Calculated properties

We ran DFT (r2SCAN) on a neutral V-on-Cr antisite in VCr4Al (F-43m) (24-atom cell) and found that its density of states within about 0.4 eV of the Fermi energy is 0.591 states/eV per atom.
When a neutral missing Ti atom (v_Ti) (6-fold site) in rhombohedral Al2C3Nb2Ti3 (No. 166) (simulation box of 40 atoms) is calculated with hybrid DFT (HSE06), the density of states within about 0.4 eV of the Fermi energy is 0.245 states/eV per atom.
We ran hybrid DFT (HSE06) on Ce substituting for Ta in AlB2-type TaB2 (P6/mmm) (25% Ce) and found that its density of states within about 0.4 eV of the Fermi energy is 0.308 states/eV per atom.
We ran hybrid DFT (HSE06) on tetragonal CaIr4Si4Zr (No. 123) and found that its density of states within about 0.4 eV of the Fermi energy is 0.229 states/eV per atom.
We ran r2SCAN+rVV10 on tetragonal AgIn2MnSe4 (No. 121) and found that its density of states within about 0.4 eV of the Fermi energy is 0.309 states/eV per atom, its degree of spin polarisation around E_F is -28.09 % and its maximum local spin moment is 4.367 μB.
When a neutral missing Sn atom (v_Sn) in orthorhombic Ga2Sc5Sn (No. 69) (simulation box of 32 atoms) is calculated with DFT (LDA), the density of states within about 0.4 eV of the Fermi energy is 1.227 states/eV per atom.
We ran DFT (r2SCAN) on cubic CoGaMo4Se8 (No. 216) and found that its density of states within about 0.4 eV of the Fermi energy is 0.322 states/eV per atom, its degree of spin polarisation around E_F is -84.60 % and its maximum local spin moment is 1.325 μB.
When an Al dopant on a Si site (Al_Si) in monoclinic EuKS4Si (No. 11) (1/4 substitution) is calculated with DFT-PBEsol, the density of states within about 0.4 eV of the Fermi energy is 1.238 states/eV per atom, the degree of spin polarisation around E_F is 96.44 % and the maximum local spin moment is 6.562 μB.
When orthorhombic Mo2NbSe8W (No. 44) is calculated with GFN1-xTB (tight binding) (remark: doubtful: it relaxed to a cell whose proportions differ from the given one's by over 8%), the density of states within about 0.4 eV of the Fermi energy is 0.358 states/eV per atom.
When a neutral Cu interstitial (Cu_i) in orthorhombic AgCuIn4 (No. 66) (simulation box of 36 atoms) is calculated with HSE03, the density of states within about 0.4 eV of the Fermi energy is 0.310 states/eV per atom.
We ran rev-vdW-DF2 on a neutral Ge antisite on the Zn site (Ge_Zn) (site 3 of 3) in orthorhombic GeIr6Zn5 (No. 65) (simulation box of 36 atoms) and found that its density of states within about 0.4 eV of the Fermi energy is 0.353 states/eV per atom.
When rhombohedral Co8NbZr3 (No. 160) is calculated with r2SCAN+rVV10, the density of states within about 0.4 eV of the Fermi energy is 1.218 states/eV per atom.
When a neutral Ca vacancy in Ca2Pd4Ga3Sb (P-4m2) (30-atom cell) is calculated with r2SCAN+SOC, the density of states within about 0.4 eV of the Fermi energy is 0.421 states/eV per atom.
When Mg4Au2Ag3 (P-3m1) is calculated with rev-vdW-DF2, the density of states within about 0.4 eV of the Fermi energy is 0.258 states/eV per atom.
When a Co dopant on a Fe site (Co_Fe) (next to 8 Fe) in cubic Fe3Ir (No. 225) (1/24 substitution) is calculated with r2SCAN+rVV10, the density of states within about 0.4 eV of the Fermi energy is 0.397 states/eV per atom, the degree of spin polarisation around E_F is -24.50 %, the net spin magnetic moment per cell is 76.01 μB and the maximum local spin moment is 3.110 μB.
When a Sn dopant on a Ta site (Sn_Ta) (6-fold site) in hexagonal C3Ta4Zr (No. 194) (12.5% Sn doping) is calculated with DFT-PBEsol, the density of states within about 0.4 eV of the Fermi energy is 0.531 states/eV per atom.